At the phonons alone in PBEsol, at 300 K level, LiNiAl₅ [P4/mmm, No. 123] shows an electron MFP at 300 K of 12.8 nm.
According to phonons alone in PBEsol, at 300 K, fluorite-type NbH2 [Fm-3m] has an electron MFP at 300 K of 7.5 nm.
At the phonons alone in PBEsol, at 300 K level, NaTl-type LiZn [Fd3̄m, No. 227] shows an electron MFP at 300 K of 12.0 nm.
At the phonons alone in PBEsol, at 300 K level, YAlC [Cmcm, No. 63] shows an electron MFP at 300 K of 20.3 nm.
At the phonons alone in PBEsol, at 300 K level, LuCuSn [P6₃mc, No. 186] shows an electron MFP at 300 K of 29.3 nm.
At the phonons alone in PBEsol, at 300 K level, TiNb₂B₂ [P4/mbm, No. 127] shows an electron MFP at 300 K of 5.9 nm.
At the phonons alone in PBEsol, at 300 K level, Ti₂SnC [P6̄m2, No. 187] shows an electron MFP at 300 K of 10.3 nm.
At the phonons alone in PBEsol, at 300 K level, Zr₂TaC₃ [P3̄m1, No. 164] shows an electron MFP at 300 K of 7.5 nm.
According to phonons alone in PBEsol, at 300 K, Hf₃TaC₄ [Pm3̄m, No. 221] has an electron MFP at 300 K of 11.0 nm.
According to phonons alone in PBEsol, at 300 K, PtZnAl [F-43m] has an electron MFP at 300 K of 12.5 nm.
According to phonons alone in PBEsol, at 300 K, GaZr₂GeTe₂ [P4̄m2, No. 115] has an electron MFP at 300 K of 14.8 nm.
At the phonons alone in PBEsol, at 300 K level, shandite-type Ni₃Sn₂S₂ [R3̄m, No. 166] shows an electron MFP at 300 K of 6.0 nm.
At the phonons alone in PBEsol, at 300 K level, Li₃Cu₂P₂ [R3̄m, No. 166] shows an electron MFP at 300 K of 14.6 nm.
According to phonons alone in PBEsol, at 300 K, TlInPb2 [R-3m] has an electron MFP at 300 K of 6.8 nm.
According to phonons alone in PBEsol, at 300 K, cubic Laves phase LaAl₂ has an electron MFP at 300 K of 3.8 nm.
According to phonons alone in PBEsol, at 300 K, Li3IrPd2 [P-3m1] has an electron MFP at 300 K of 20.9 nm.